| crystal | functional | d$_{min}$(C–Ir), adsorbate C to surface Ir [Å] | d$_{min}$(N–Ir), adsorbate N to surface Ir [Å] | d$_{max}$(C-N) within the adsorbate [Å] | intra-adsorbate C–H bond length [Å] |
|---|---|---|---|---|---|
| CH$_3$N(C)CH$_2$/Ir(111) | rev-vdW-DF2 | 1.96 | 2.19 | 1.50 | 1.10 |